orthorhombic LaGaPBi in C222$_{1}$ was studied in PET-MAD-S 1.6 (machine-learned potential), where its bulk modulus B$_{0}$ equals 62 GPa.
Within r2SCAN, tetragonal W$_{2}$V$_{5}$ in I4/mmm is found to have a DOS near E$_{F}$ (about ±0.2 eV) of 1.198 states/eV per atom.
Within PBE0, Rh2O3(II)-type Al$_{2}$O$_{3}$ is found to have a theoretical min. direct gap of 8.299 eV. In experiments on Al2O3 (α, R-3c), the band gap is 8.7 eV (single crystal).
Within PBEsol, chalcopyrite CdGeP$_{2}$ in I-42d (+0.8% biaxial strain in the (110) plane) is found to have a median ħω of optical transitions of 3.438 eV, a strain energy E$_{s}$ of 1.179 meV atom⁻¹ and a mean in-plane stress σ$_{∥}$ (positive = tensile) of 1.133 GPa.
Within PBEsol, Tl-2212 (Tl$_{2}$Cu$_{2}$CaBa$_{2}$O$_{8}$) (at 8 GPa) is found to have a DOS near E$_{F}$ (about ±0.4 eV) of 0.155 states/eV per atom.
Within HSE06, orthorhombic Ag$_{5}$Pd$_{4}$ in Immm (+1.5% biaxial strain in the (100) plane) is found to have an atomic volume of 16.6 A^3/atom.
Within AM05, La3Li2Sn2 in Immm (-2.4% biaxial strain in the (001) plane) is found to have a DOS near E$_{F}$ (about ±0.2 eV) of 1.062 states/eV per atom.
cubic Li$_{6}$PO$_{5}$I in F-43m (+3% biaxial strain in the (001) plane) was studied in GW (G0W0@HSE06), where its theoretical bandgap energy equals 8.08 eV.
orthorhombic CdAsP in I2$_{1}$2$_{1}$2$_{1}$ was studied in HSE06, where its theoretical bandgap energy equals 1.16 eV.
Within MACE-MPA-0 (machine-learned potential), trigonal NbSn$_{2}$Al$_{3}$Ca$_{3}$O$_{14}$ in P321 is found to have an atomic volume of 13.3 A^3/atom.
cubic CoRh$_{3}$ in Pm-3m was studied in PBEsol, where its length of lattice vector a equals 3.722 Å, its density equals 11.84 g/cm^3, its nearest-neighbor distance averaged over all atoms equals 2.632 Å, its minimum first-shell coordination distance d$_{min}$ of Rh equals 2.632 Å and its distance from rhodium to the furthest atom in its first coordination sphere equals 2.632 Å.
Within WC, cubic InCd$_{3}$ in Pm-3m (+1.6% biaxial strain in the (001) plane) is found to have a lowest optical-branch frequency at the BZ center (negative for an imaginary mode) of 57.88 cm^-1.
Within LDA, trigonal Mn$_{2}$GeI$_{6}$ in P-31m is found to have a net magnetic moment μ of 1.11 μ_B/atom.
zircon-type VLaO$_{4}$ was studied in WC, where its theoretical min. direct gap equals 3.095 eV.
cubic AlSc$_{3}$O in Pm-3m was studied in MACE-MPA-0 (machine-learned potential), where its atomic volume equals 17.0 A^3/atom.
rhombohedral SnSi$_{5}$C$_{6}$ in R3 was studied in HSE06@PBE, where its theoretical min. direct gap equals 3.581 eV.
Within WC, orthorhombic Zr$_{3}$HfO$_{8}$ in C222 is found to have an electron effective mass m* of 0.60 m_e.
monoclinic Sb$_{3}$GaS$_{4}$Te$_{2}$ in Cm was studied in HSE06, where its theoretical bandgap energy equals 0.00 eV.
Within HSE06, tetragonal AlAs$_{2}$GaN$_{4}$ in I-4 is found to have a theoretical bandgap energy of 0.00 eV.
Within PBEsol+U, InGaV2O8 in P-1 is found to have a theoretical min. direct gap of 2.119 eV.
rhombohedral CoIr$_{2}$Zr$_{4}$ in R-3m (at 16 GPa) was studied in r2SCAN, where its atomic volume equals 17.8 A^3/atom.
RbKP6 in P4/mcc was studied in LDA (remark: doubtful: it includes the strain energy of another functional's geometry), where its configurational energy (I422 ordering taken as zero) equals -2.493 meV atom⁻¹.
Within WC, tetragonal CoTaZrSi$_{2}$ in I-4m2 is found to have a DOS near E$_{F}$ (about ±0.2 eV) of 0.708 states/eV per atom, a spin polarisation of the electronic states near the Fermi level of -1.83 % and a maximum site-projected spin moment of 1.067 μB.
ScNi2Si3 in I4/mmm (+3% uniaxial strain along [100], other dimensions held) was studied in PBEsol, where its theoretical bandgap energy equals 0.00 eV.